Computed values

| formula | space group | method | density of states within about 0.4 eV of the Fermi level [states/eV per atom] |
|---|---|---|---|
| VWC2 | Imm2 | SCAN | 0.642 |
| Zr4FeCo | I422 | r²SCAN+rVV10 | 0.940 |
| Zr3GaN | Cmcm | WC | 0.612 |
| NiAuSn4 | P4/mmm | LDA | 0.461 |